Simulation summary

Calculations on V_O in amorphous In-Ga-Zn-O (In:Ga:Zn = 1:1:4 at. ratio) (156-atom supercell, sample 6) with DD-PBE0 + transition-state theory with r2SCAN prefactors (remark: a learned potential made the glass; not checked against measurements; corrected for the glass's own relaxation) yield a log10 D (cm²/s) at 100 °C, E$_F$ at the CBM, with trapping in charge state 0 of -26.2, a log10 D (cm²/s) at 200 °C, E$_F$ at the CBM, with trapping in charge state 0 of -20.9, a log10 D (cm²/s) at 300 °C, E$_F$ at the CBM, with trapping in charge state 0 of -17.5 and a log10 D (cm²/s) at 400 °C, E$_F$ at the CBM, with trapping in charge state 0 of -15.1.
With HSE06 + transition-state theory with r2SCAN prefactors, we obtain for interstitial H in amorphous In-Ga-Zn oxide (In:Ga:Zn = 10:1:1) (177-atom sample no. 4) (remark: a learned potential made the glass; the activation energy is too high, to judge by measurements) a log₁₀ D$_q$ (cm² s⁻¹), q = +1, at 100 °C of -21.5, a log₁₀ D$_q$ (cm² s⁻¹), q = +1, at 200 °C of -17.5, a log₁₀ D$_q$ (cm² s⁻¹), q = +1, at 300 °C of -14.8 and a log₁₀ D$_q$ (cm² s⁻¹), q = +1, at 400 °C of -12.9.